Formula	Space group	Case	experimental value	Theory	Remark	Ionization potential (IP) [eV]
Rb2AgAuH6	I4/mmm	(100) surface, 5.8 Å film	-	WC	-	4.9
V$_{2}$MgO$_{2}$F$_{8}$	-	neutral fluorine monovacancy (site 2 of 3) in a sheet, 26-atom host supercell	-	HSE03	doubtful	7.2
calcium iodide (CaI$_{2}$)	R-3m, no. 166	2D slab, 1L	-	rVV10	-	6.7
BaPtTeO6	P312	(11-20) surface, 5.3 Å film	-	HISS	doubtful: the cells may differ in a second way, such as a distortion that only some of them made, so their differences needn't come from the stated change	7.7
stishovite (silica)	P4$_{2}$/mnm, no. 136	(110) surface, 8.9 Å thick film	SiO2 (amorphous): ionisation energy = 9.4 eV	DFT-PBEsol	-	7.7
Si$_{2}$GeSn(100) slab	Fmm2, no. 42	12.1 Å layer with hydrogen surface passivation	-	DFT-HSE06	-	4.8
SrSiAs$_{2}$(110) slab	I-42d, no. 122	5.0 Å thick film	-	N12-SX	-	4.6
zirconium disulfide (ZrS$_{2}$)	-	selenium substituting for sulfur in a sheet, with 5.56% selenium	-	r2SCAN+rVV10	-	6.7
BaSeS	Cmcm, no. 63	2D slab, 3-layer slab	-	rVV10	-	4.7
Zn$_{2}$BeMgO$_{4}$(100) slab	I-42m, no. 121	8.8 Å thick film	-	BEEF-vdW	-	6.4
AlNaFr$_{2}$Cl$_{6}$(110) slab	Fm-3m, no. 225	7.3 Å thick film	-	r2SCAN+rVV10	-	6.8
CsSnS3	-	(110) film, about 7 Å thick	-	DFT-r2SCAN	-	5.3